Computed values

## tetragonal HfPd₄Au₄ [I4/mmm]
PET-OMat-S (machine-learned potential) results
mean atomic volume: 17 A^3/atom

## hexagonal HfV₆Sn₆ [P6/mmm]
HSE06 hybrid DFT results
near-Fermi-level density of states (DOS, window half-width ≈ 0.4 eV): 0.380 states/eV per atom

## Mg3AgCu2 [P4/mmm]
r2SCAN meta-GGA results
mean atomic volume: 16 A^3/atom

## rhombohedral KRuO₃ [R3̄m], substitutional iridium impurity at the ruthenium site, 1 in 8
DFT (PBEsol) results
near-Fermi-level density of states (DOS, window half-width ≈ 0.4 eV): 0.356 states/eV per atom

## monoclinic HfVS₂Se₂ [Cm]
HSEsol results
near-Fermi-level density of states (DOS, window half-width ≈ 0.2 eV): 0.215 states/eV per atom
spin polarization near EF: 55.46 %
maximum atom-resolved spin moment: 1.520 μ_B

## tetragonal Fe₄Co₃(100) slab [I4/mmm], 7.0 Å film
r2SCAN meta-GGA results
magnetization M: 2.5 μB/atom

## tetragonal La₂NiAu₃Ge₄ [P4̄m2]
AM05 results
near-Fermi-level density of states (DOS, window half-width ≈ 0.4 eV): 0.485 states/eV per atom

## hexagonal La₂PtSe(112̄0) slab [P6₃/mmc], 4.1 Å film
vdW-DF2 results
valence band maximum below the vacuum level: 3.7 eV